## baddeleyite-type HfO2, F-C pair (F(i)–C(O))
HSE06 results
remark: C_O–F_i(+3) can rearrange into a lower defect; C_O–F_i(+1) can rearrange into a lower defect; C_O–F_i can rearrange into a lower defect
transition level (3+/+) above E_v: 2.87 eV
transition level (3+/+) below E_c: 2.82 eV

## pyrite-type ZnSe2 (Pa-3, #205), (110) facet, terminated by ZnSe2 (out of Zn2Se2) over Se, from the bulk band edges
r²SCAN results
E_vac − E_VBM: 5.1 eV

## Mg2Pt (I4/mcm), (101) surface, ending in Mg over Pt
r²SCAN results
work function Φ: 3.9 eV

## TiW (Fd-3m, #227), Ti diffusion via vacancies, path: the easiest
r²SCAN on a learned potential's paths results
diffusion energy barrier: 0.49 eV

## Cs3AsSe4 (Pnma, #62), (010) facet, terminated by Cs over Se, from the bulk band edges
HSE06 results
E_vac − E_CBM: 1.8 eV

## Co2GeO4 (R-3m, #166), (01-12) facet, terminated by Ge over Co2O4 and, on the other side, terminated by Co2O4 over Ge
r²SCAN+U results
averaged surface energy E_surf: 1.50 J/m^2
unoccupied surface-state position below the conduction band edge: 1.67 eV
azimuthally averaged mean surface stress (tensile > 0): 2.4 N/m

## KAs4O6(N3) (P6/mmm, #191), (11-20) facet, terminated by a half layer of O over KAs4O2N3
r²SCAN results
unoccupied surface-state position below the conduction band edge: 0.24 eV
direction-averaged surface stress (tensile positive): -0.5 N/m

## BiTi8O7 (Cmmm, #65), neutral vacant O site, Wyckoff 4j, x = 0, y = 0.18, z = 0.5, oxygen-rich growth
r²SCAN results
formation enthalpy: 5.8 eV

## MgZn2S3 (Imm2, #44), F atom occupying a S lattice site, 2b lattice site, (x, y, z) = (0, 0.5, 0.23), growth limit where this defect forms most easily
r²SCAN with HSE06 band edges results
energy of formation for net charge +1 with the electron chemical potential at the VBM: -0.89 eV
energy of formation for net charge -1 with the electron chemical potential at the VBM: 4.75 eV

## Ca3Ge2As4 (P2_1/c, #14)
r²SCAN with HSE06 band edges results
Fermi-level limit for hole doping measured upward from the top of the valence band: -0.49 eV
n-type Fermi-level limit below the conduction band edge: -0.14 eV

## ordered MgTe0.25Se0.75 (R3m, #160), vacant Te site
r²SCAN+rVV10 with HSE06 band edges results
zero-phonon line energy E_ZPL for capture of an electron by the defect with charge +1: 1.59 eV
reorganisation energy λ for electron capture by a centre of charge +1: 0.84 eV
average phonon energy ⟨ħω⟩ for electron trapping at a defect of charge +1: 23 meV
lower bound on the Huang–Rhys factor S for electron capture in charge state +1: 36.0
classical CC-diagram barrier to nonradiative electron trapping by a defect of charge +1: 0.17 eV
peak emission energy E_em for electron capture at charge +1 (if radiative): 0.75 eV

## ordered Mg0.2Cd0.8Se (I-4, #82), small hole polaron
r²SCAN+rVV10 results
remark: no self-trapped carrier was found
stabilisation energy of the self-trapped state: 0.00 eV

## ZnTe (P6422), (10-12) surface, ending in ZnTe over ZnTe and ZnTe
r²SCAN+rVV10 results
specific surface energy: 0.4 J/m^2
measured: ZnTe (F-43m): surface energy 0.56 J/m² ((110) face, fracture energy, fracture experiments)

## weberite-type La3TaO7 (Cmcm, #63), (101) facet, terminated by a half layer of O over O and O, from the bulk band edges
r²SCAN results
E_vac − E_CBM: 2.0 eV

## NaP (P2_12_12_1, #19), S atom occupying a P lattice site, site 4a: 0.15 0.18 0.12
r²SCAN with HSE06 band edges results
donor level (+/0) above E_v: 0.64 eV
donor level (+/0) below E_c: 0.91 eV
acceptor level (0/-) above E_v: 1.02 eV
acceptor level (0/-) below E_c: 0.53 eV

## rock salt CsH, (110) facet, terminated by CsH over CsH, from the bulk band edges
r²SCAN+rVV10 results
E_vac − E_CBM: 0.9 eV